First-principles data

* infinite-layer FeO$_{2}$Sr in P4/mmm, no. 123, double counting: following, kelvin: 600: PBEsol+DMFT at 600 K magnetic ions' share of the states at the poorer edge of that gap 0.0 %
* monoclinic lithium nickelate in P2$_{1}$/c, no. 14, double counting: following, kelvin: 600: PBEsol+DMFT at 600 K magnetic ions' share of the states at the poorer edge of that gap 0.0 %
* trigonal Mn$_{2}$O$_{6}$Th in P-31m, no. 162, double counting: following, kelvin: 600: PBEsol+DMFT at 600 K magnetic ions' share of the states at the poorer edge of that gap 63 %
* KNiO2 in C2/m, double counting: following, kelvin: 600: PBEsol+DMFT at 600 K magnetic ions' share of the states at the poorer edge of that gap 45 %
* CoAs2O7 in C2, double counting: following, kelvin: 600: PBEsol+DMFT at 600 K magnetic ions' share of the states at the poorer edge of that gap 67 %
* cubic strontium manganite, double counting: following, kelvin: 600: PBEsol+DMFT at 600 K magnetic ions' share of the states at the poorer edge of that gap 56 %
* monoclinic CrO$_{3}$V in P2/c, no. 13, double counting: following, kelvin: 600: PBEsol+DMFT at 600 K magnetic ions' share of the states at the poorer edge of that gap 79 %
* triclinic Li$_{2}$NiO$_{8}$W$_{2}$ in P-1, no. 2: PBEsol+DMFT at 600 K magnetic ions' share of the states at the poorer edge of that gap 6 %